First-principles data

According to transition-state theory on RPBE//r²SCAN+rVV10, the reaction PH3(g) + H* → PH2* + H2(g) (exchange with a surface group; the two bonds swap partners) at a surface Si atom on H-passivated Si(111) (A = 1.15 nm² per surface cell) (remark: not checked against measurements) has a log10 of the rate of crossing the barrier in s⁻¹ (from the gas at 1 Torr, per free site, 400 °C) of -14.3, a log10 of the rate of crossing the barrier in s⁻¹ (from the gas at 1 Torr, per free site, 600 °C) of -10.3, a log10 of the rate of crossing the barrier in s⁻¹ (from the gas at 1 Torr, per free site, 800 °C) of -7.7 and a log10 of the rate of crossing the barrier in s⁻¹ (from the gas at 1 Torr, per free site, 1000 °C) of -5.9.
At the transition-state theory on r²SCAN+rVV10 level, the etch step (*NH)(*O)2SiF + HF(g) → (*O)2SiF2···*NH2 (HF adding across the Si-N back bond; NH in place of one of the site's O neighbours) on α-cristobalite SiO2(101) with 4.9 single silanols per nm² (1.63 nm² cell) (remark: this method missed its lab check on barriers) shows a log10 of the rate of crossing the barrier in s⁻¹ (from the gas at 1 Torr, per free site, 25 °C) of -6.3, a log10 of the rate of crossing the barrier in s⁻¹ (from the gas at 1 Torr, per free site, 250 °C) of -2.6, a log10 of the rate of crossing the barrier in s⁻¹ (from the gas at 1 Torr, per free site, 600 °C) of -0.6, a log10 of the rate constant of crossing the barrier in s⁻¹ (from the adsorbed state, 25 °C) of -3.9, a log10 of the rate constant of crossing the barrier in s⁻¹ (from the adsorbed state, 250 °C) of 3.1 and a log10 of the rate constant of crossing the barrier in s⁻¹ (from the adsorbed state, 600 °C) of 6.8.
According to transition-state theory on RPBE//r²SCAN+rVV10, the etch step HBr(g) → Br (on 1 Mo) + H (on 2 Mo) (HBr splitting its H-Br bond, starting over Mo and S) on monolayer MoS2, with one top S in 16 missing (1.40 nm² cell) (remark: not checked against measurements) has a log10 of the rate of crossing the barrier in s⁻¹ (from the gas at 1 Torr, per free site, 25 °C) of -11.9, a log10 of the rate of crossing the barrier in s⁻¹ (from the gas at 1 Torr, per free site, 250 °C) of -5.4 and a log10 of the rate of crossing the barrier in s⁻¹ (from the gas at 1 Torr, per free site, 600 °C) of -1.7.
At the transition-state theory on ωB97M-V//r²SCAN+rVV10 level, the reaction SiH2Cl2(g) → SiHCl2* + H* (dissociative adsorption; SiHCl2 goes to the C atom and H to the Si atom) at an atom of a step's edge and a top atom bonded to it (bare C and bare Si) on stepped 4H-SiC(0001) surface with bilayer steps, H-terminated except at the reaction site (A = 2.62 nm² per surface cell) (remark: r2SCAN+rVV10 missed its lab check on barriers) shows a log10 of the rate of crossing the barrier in s⁻¹ (from the gas at 1 Torr, per free site, 1100 °C) of 2.1, a log10 of the rate of crossing the barrier in s⁻¹ (from the gas at 1 Torr, per free site, 1350 °C) of 2.1, a log10 of the rate of crossing the barrier in s⁻¹ (from the gas at 1 Torr, per free site, 1600 °C) of 2.0, a log10 of the rate constant of crossing the barrier in s⁻¹ (from the adsorbed state, 1100 °C) of 10.5, a log10 of the rate constant of crossing the barrier in s⁻¹ (from the adsorbed state, 1350 °C) of 10.7 and a log10 of the rate constant of crossing the barrier in s⁻¹ (from the adsorbed state, 1600 °C) of 10.9.
At the transition-state theory on ωB97M-V//r²SCAN+rVV10 with a CCSD(T) cluster correction level, the reaction Si2H6(g) → SiH3* + SiH3* (dissociative adsorption) at the two atoms of one dimer (bare Si and bare Si) on H-covered silicon (001) surface with 2×1 periodicity, apart from the reaction site, containing one subsurface Ge atom just under the reaction site (A = 2.36 nm² per surface cell) (remark: r2SCAN+rVV10 missed its lab check on barriers) shows a log10 of the rate of crossing the barrier in s⁻¹ (from the gas at 1 Torr, per free site, 400 °C) of 0.5, a log10 of the rate of crossing the barrier in s⁻¹ (from the gas at 1 Torr, per free site, 600 °C) of 0.8, a log10 of the rate of crossing the barrier in s⁻¹ (from the gas at 1 Torr, per free site, 800 °C) of 1.0, a log10 of the rate of crossing the barrier in s⁻¹ (from the gas at 1 Torr, per free site, 1000 °C) of 1.2, a log10 of the rate constant of crossing the barrier in s⁻¹ (from the adsorbed state, 400 °C) of 8.3 and a log10 of the rate constant of crossing the barrier in s⁻¹ (from the adsorbed state, 600 °C) of 9.2.
At the transition-state theory on RPBE//r²SCAN+rVV10 level, the reaction SiH3CH3(g) → SiH2CH3* + H* (dissociative adsorption) at two bonded surface atoms (bare Ge and bare Ge) on Ge(110) with H termination away from the reaction site (A = 1.36 nm² per surface cell) (remark: r2SCAN+rVV10 missed its lab check on barriers) shows a log10 of the rate of crossing the barrier in s⁻¹ (from the gas at 1 Torr, per free site, 300 °C) of -7.7, a log10 of the rate of crossing the barrier in s⁻¹ (from the gas at 1 Torr, per free site, 400 °C) of -6.3 and a log10 of the rate of crossing the barrier in s⁻¹ (from the gas at 1 Torr, per free site, 500 °C) of -5.2.
At the transition-state theory on rev-vdW-DF2//r²SCAN+rVV10 level, the etch step HCl(g) → Cl (on 3 Ag) + H (on 3 Ag) (HCl breaking its H-Cl bond) on clean (111) surface of silver (surface area of 1.15 nm² per cell) (remark: not checked against measurements) shows a log10 of the rate of crossing the barrier in s⁻¹ (from the gas at 1 Torr, per free site, 25 °C) of -0.5, a log10 of the rate of crossing the barrier in s⁻¹ (from the gas at 1 Torr, per free site, 250 °C) of 1.4, a log10 of the rate of crossing the barrier in s⁻¹ (from the gas at 1 Torr, per free site, 600 °C) of 2.6, a log10 of the rate constant of crossing the barrier in s⁻¹ (from the adsorbed state, 25 °C) of 5.1 and a log10 of the rate constant of crossing the barrier in s⁻¹ (from the adsorbed state, 250 °C) of 8.0.
At the transition-state theory on ωB97M-V//r²SCAN+rVV10 level, the ligand transfer F* + SiCl2(CH3)2 → Cl* + SiFCl(CH3)2, which hands Cl to a top Zn atom (originally bonded to 5 F) on ZnF2(110) surface (surface area of 1.65 nm² per cell) (remark: r2SCAN+rVV10 missed its lab check on barriers) shows a log10 of the rate of crossing the barrier in s⁻¹ (from the gas at 1 Torr, per free site, 250 °C) of 1.7, a log10 of the rate of crossing the barrier in s⁻¹ (from the gas at 1 Torr, per free site, 350 °C) of 1.5, a log10 of the rate constant of crossing the barrier in s⁻¹ (from the adsorbed state, 150 °C) of 2.1, a log10 of the rate constant of crossing the barrier in s⁻¹ (from the adsorbed state, 250 °C) of 3.9 and a log10 of the rate constant of crossing the barrier in s⁻¹ (from the adsorbed state, 350 °C) of 5.2.
At the transition-state theory on ωB97M-V//r²SCAN+rVV10 level, the reaction O-H* + MoO2Cl2 → O-MoO2Cl* + HCl (first ligand exchange) on GaAs(110) surface terminated by one OH per top-layer Ga and one H per top-layer As (A = 1.35 nm² per surface cell) (remark: r2SCAN+rVV10 missed its lab check on barriers; the products lie above the transition state) shows a log10 of the rate of crossing the barrier in s⁻¹ (from the gas at 1 Torr, per free site, 400 °C) of 3.8, a log10 of the rate constant of crossing the barrier in s⁻¹ (from the adsorbed state, 100 °C) of 5.6, a log10 of the rate constant of crossing the barrier in s⁻¹ (from the adsorbed state, 200 °C) of 7.1, a log10 of the rate constant of crossing the barrier in s⁻¹ (from the adsorbed state, 300 °C) of 8.2 and a log10 of the rate constant of crossing the barrier in s⁻¹ (from the adsorbed state, 400 °C) of 8.9.
At the transition-state theory on HSE06-D3(BJ)//r²SCAN+rVV10 level, the ligand transfer F* + SiCl4 → Cl* + SiFCl3, which hands Cl to a top Si atom (originally bonded to 3 N and 1 F) on β-phase Si3N4(0001) with surface densities of 6.0 nm⁻² for fluorine and 6.0 nm⁻² for NH (surface area of 1.50 nm² per cell) (remark: r2SCAN+rVV10 missed its lab check on barriers) shows a log10 of the rate of crossing the barrier in s⁻¹ (from the gas at 1 Torr, per free site, 150 °C) of -22.8, a log10 of the rate of crossing the barrier in s⁻¹ (from the gas at 1 Torr, per free site, 250 °C) of -18.2, a log10 of the rate of crossing the barrier in s⁻¹ (from the gas at 1 Torr, per free site, 350 °C) of -15.1, a log10 of the rate constant of crossing the barrier in s⁻¹ (from the adsorbed state, 150 °C) of -16.7, a log10 of the rate constant of crossing the barrier in s⁻¹ (from the adsorbed state, 250 °C) of -11.3 and a log10 of the rate constant of crossing the barrier in s⁻¹ (from the adsorbed state, 350 °C) of -7.6.
At the transition-state theory on ωB97M-V//r²SCAN+rVV10 level, the ligand transfer F* + Hhfac → hfac* + HF, which hands hfac to a top Y atom (originally bonded to 8 F) on YF3(010) (1.66 nm² cell) (remark: r2SCAN+rVV10 missed its lab check on barriers; the products lie above the transition state) shows a log10 of the rate of crossing the barrier in s⁻¹ (from the gas at 1 Torr, per free site, 250 °C) of 4.4, a log10 of the rate of crossing the barrier in s⁻¹ (from the gas at 1 Torr, per free site, 350 °C) of 3.7, a log10 of the rate constant of crossing the barrier in s⁻¹ (from the adsorbed state, 150 °C) of 4.9, a log10 of the rate constant of crossing the barrier in s⁻¹ (from the adsorbed state, 250 °C) of 6.5 and a log10 of the rate constant of crossing the barrier in s⁻¹ (from the adsorbed state, 350 °C) of 7.6.
According to transition-state theory on HSE06-D3(BJ)//r²SCAN+rVV10 with a CCSD(T) cluster correction, the reaction Si2H6(g) → SiH3* + SiH3* (dissociative adsorption; SiH3 goes to the P atom and SiH3 to the Si atom) at the two atoms of one dimer (bare Si and bare P) on otherwise hydrogen-terminated Si(001) 2x1 surface (A = 2.36 nm² per surface cell) (remark: r2SCAN+rVV10 missed its lab check on barriers) has a log10 of the rate of crossing the barrier in s⁻¹ (from the gas at 1 Torr, per free site, 400 °C) of 0.6, a log10 of the rate of crossing the barrier in s⁻¹ (from the gas at 1 Torr, per free site, 600 °C) of 1.1, a log10 of the rate of crossing the barrier in s⁻¹ (from the gas at 1 Torr, per free site, 800 °C) of 1.5, a log10 of the rate of crossing the barrier in s⁻¹ (from the gas at 1 Torr, per free site, 1000 °C) of 1.7, a log10 of the rate constant of crossing the barrier in s⁻¹ (from the adsorbed state, 400 °C) of 7.3 and a log10 of the rate constant of crossing the barrier in s⁻¹ (from the adsorbed state, 600 °C) of 8.5.